Computed values

ZrTi4N5 in Immm, (001) surface, 22.7 Å film by DFT-PBEsol → ⟨dNN⟩ 2.078 Å, slab thickness between the outermost nuclei 21.16 Å, minimum atomic pair distance r_min 1.967 Å
Sb2Te3, neutral Sb antisite on the Te site (SbTe) (3-fold site) in a sheet, biaxial ε∥ = -2%, cell size 45 atoms, Sb-rich chemical potentials by RPBE (remark: doubtful: it includes the strain energy of another functional's geometry) → energy of formation 0.57 eV
CuPt-ordered Ga2PAs in R3m, (11-20) surface, 7.8 Å film by revPBE → surface energy per unit area 0.53 J m-2
In3YN4 in Pm-3m, substitutional Si on the N site (SiN) (next to 4 In and 2 Y), 1/16 substitution by DFT-r2SCAN → unit-cell edge length a 4.807 Å, mean distance between the dopant and its 6 nearest neighbours 2.574 Å, relative change in volume per atom 4.837 %
Ti3Sn in Pm-3m by DFT-PBE → density of electronic states g(E) within roughly 0.2 eV on either side of the Fermi level 1.419 states/eV per atom, mean carrier speed at the Fermi energy 1.840 10⁵ m/s
rock-salt RbCl in Fm-3m, neutral Cl interstitial, 32-atom cell, Rb-rich by DFT-PBEsol (remark: doubtful) → energy of formation 5.48 eV
potarite (HgPd) in P4/mmm by DFT-r2SCAN → density of electronic states g(E) within roughly 0.4 eV on either side of the Fermi level 0.293 states/eV per atom
ordered Ta0.5Nb0.5C in P-3m1 by DFT-PBE → density of electronic states g(E) within roughly 0.2 eV on either side of the Fermi level 0.430 states/eV per atom, mean carrier speed at the Fermi energy 4.375 10⁵ m/s
(110)-oriented AlCuTe2 surface in I-42d, 8.5-Å-thick slab by PBE+D3(BJ) → electron affinity χ 4.13 eV
(10-10)-oriented 4H-SiC surface, 8.0 Å thick hydrogen-passivated film by DFT-PBE → electron affinity χ 2.27 eV
NbSiAs in P4/nmm, substitutional Ge on the Si site (GeSi), 1/8 substitution by DFT-r2SCAN → substitution energy 0.44 eV
ZnTe in P63mc, neutral Zn-on-Te antisite (site 1 of 2), 32-atom cell, Te-rich by PET-OMat-S+D3(BJ) (machine-learned potential) → energy of formation 4.18 eV
Na2S3 in Cmc21 by DFT (LDA) → formation energy -0.81 eV atom⁻¹; vs experiment: Na2S3 (phase not stated): formation enthalpy -103.4 kcal/mol (298 K)
SnVS3Se in P21/m, sheet, 1-layer-thick film by r²SCAN+rVV10 → density of electronic states g(E) within roughly 0.2 eV on either side of the Fermi level 0.423 states/eV per atom, spin polarisation near the Fermi level 62.65 %, largest local spin magnetic moment μ_spin 1.233 μB
TiW3 in Cmmm by DFT-PBE → density of electronic states g(E) within roughly 0.2 eV on either side of the Fermi level 0.756 states/eV per atom
Sn2ZnMgO6 in R3, neutral Zn antisite on the Sn site (ZnSn) (site 2 of 2), supercell size: 40 atoms by PBE+U → calculated largest eigenvalue gap in the neighborhood of the Fermi level 2.058 eV, calculated occupied-unoccupied gap 0.000 eV